Calculated properties

A surface Co atom (bonded to 9 Co, and to I of the adsorbate; level with the adsorbate-free surface's top heavy atom; one of 10 alike) beside reacted SiI4 (split into Si (on Co) and 4 × I (on Co)) on uncovered (0001) face of cobalt (surface coverage 1.19 nm⁻²) was studied in RPBE ΔSCF on r2SCAN+rVV10 geometries (remark: its lab check passed, but had no case like this; its calibration, in a metal, may not carry over; other products may be lower; about the mean of a spin-split line), where its Co 2p3/2 BE (vs. EF, one-point calibration to experiment) equals 778.11 eV.